amorphous As2Se3 with one added Mo atom, charge 0, mean over cells' lowest sites
functional: DFT (r2SCAN)
remark: this method missed its lab check; a learned potential made the glass; the guest binds to a flaw of the glass in some cells
nearest-neighbor distance of Mo: 2.28 Å

amorphous In-Ga oxide (In:Ga = 3:1), O atom (bonded to 4 In; 3.43 Å from the defect) at an O vacancy (charge +2; the missing O was bonded to 4 In; nearest metals In at 2.1 Å, In at 2.2 Å, In at 2.4 Å, In at 2.6 Å and In at 3.5 Å)
functional: DFT (r2SCAN)
remark: not checked against measurements; a learned potential made the glass; the structure isn't a minimum in HSE06; without the cell's charged background, about 0.2 eV higher per unit of positive charge; with the core hole its sign may differ
O 1s BE shift (initial state only) vs. mean O BE of the defect-free film: -0.14 eV
defect-induced initial-state shift in the O 1s binding energy of the same atom: -0.03 eV